Computed values

1. amorphous In-Ga-Zn oxide (In:Ga:Zn = 4:2:3), O atom (bonded to 1 In and 2 Zn; 3.48 Å from the defect) at an O vacancy holding two H (charge +2; as one H on metal and a hydroxyl; the missing O was bonded to 3 In; nearest metals In at 2.0 Å, In at 2.2 Å, In at 2.2 Å, Ga at 3.0 Å and Zn at 3.1 Å): HSE06 on r2SCAN geometries (remark: such values missed their lab check; a learned potential made the glass) ¹⁷O quadrupolar coupling constant C_Q 4.65 MHz
2. amorphous In-Ga-Zn oxide (In:Ga:Zn = 3:1:1), O atom (neighbours Zn at 1.98 Å (which has 5 O), Zn at 2.05 Å (5 O), In at 2.08 Å (5 O), In at 2.46 Å (6 O)), defect-free, quenched sample 1: r2SCAN ΔSCF (remark: not checked against measurements; a learned potential made the glass) core-electron binding energy shift ΔCEBE of O 1s from the O mean in the defect-free film -0.31 eV
3. gas-phase ion-pair formation e⁻ + CoCp(CNMe) → Co(CNMe)⁺ + Cp⁻ + e⁻, CNMe: methyl isocyanide: r2SCAN-D4//ωB97X-D3(BJ) (remark: not checked against measurements) thermodynamic threshold (T = 0 K) 8.19 eV
4. CuAl2 (I4/mcm), interstitial Al, in an open site, not as a dumbbell, lowest such form found: r2SCAN + dilute-defect thermodynamics with r2SCAN vibrations (remark: not checked against measurements) base-10 logarithm of the equilibrium number of defects per lattice site at 400 °C in the stoichiometric compound -14.6, base-10 logarithm of the equilibrium number of defects per lattice site at 400 °C in off-stoichiometric material with 0.2 at.% excess aluminum -14.0, base-10 logarithm of the equilibrium number of defects per lattice site at 400 °C in off-stoichiometric material with 0.2 at.% excess copper -15.3